Calculated properties

diamond cubic Si (space group Fd-3m), interstitial C, charge -1, spin 1/2, about Cs symmetry, nucleus: Si with 4 Si at 2.32 to 2.36 Å, 3.68 Å from the atom with the most spin, mean of 2 alike
functional: HSE06 hybrid DFT
remark: the isotropic part lacks core polarization
²⁹Si a_iso: -23.1 MHz
anisotropic HF interaction constant b for ²⁹Si (defined by A∥ = a + 2b): -2.57 MHz